Calculated properties

Au ad-cluster of 6 atoms on a freestanding MoS2 sheet one layer thick, lacking one in 16 of its top S atoms, lowest form found, unreacted with the surface by rev-vdW-DF2 (remark: the same calculation in r2SCAN+rVV10 missed its lab check) → energy per atom relative to the bulk metal 0.92 eV, binding energy per atom against free atoms (positive if bound) 2.45 eV
6-atom Cu cluster on TiN(111), with a full layer of O in the places of the next N, and H on one O in three, lowest form found, unreacted with the surface by r²SCAN+rVV10 (remark: this method missed its lab check; rests on an intact structure that is metastable against reacting with the surface; an idealized termination) → energy per atom relative to the bulk metal 1.49 eV, binding energy per atom against free atoms (positive if bound) 2.65 eV, energy to split into adsorbed clusters of 4 and 2 atoms 2.51 eV, energy to split into adsorbed clusters of 3 and 3 atoms 1.99 eV
Pd_5/CH3–Si(111) (one CH3 on each top-layer Si atom), lowest form found, unreacted with the surface by rev-vdW-DF2 (remark: the same calculation in r2SCAN+rVV10 missed its lab check; may include a change of the surface itself; rests on an intact structure that is metastable against reacting with the surface) → energy per atom relative to the bulk metal 1.89 eV, binding energy per atom against free atoms (positive if bound) 2.14 eV
a 2-atom Rh cluster on α-cristobalite SiO2(101) with 4.9 Si-CH3 per nm², lowest form found, unreacted with the surface by PBEsol (remark: the same calculation in r2SCAN+rVV10 missed its lab check; rests on an intact structure that is metastable against reacting with the surface) → energy per atom relative to the bulk metal 3.94 eV, binding energy per atom against free atoms (positive if bound) 2.74 eV